Crystal  Symmetry  Case  Method  Remark  Result
LiLa2AuO2Te2  P-4m2  -  RS-DDH  -  theoretical band-gap energy 2.10 eV
Cs2MnF5  P4/mmm  +1.5% biaxial strain in the (001) plane  PBEsol  not the ground state  largest local magnetic moment (spin contribution) 3.645 μB; spin-orbit-induced magnetic anisotropy energy (positive for an easy axis) 0.131 meV per atom; magnetocrystalline anisotropy energy density (positive for an easy axis) 0.974 MJ/m³; orbital contribution to the magnetic moment of the most magnetic element -0.033 μB; strain energy per atom 0.373 meV per atom; average in-plane stress (tensile positive) 0.518 GPa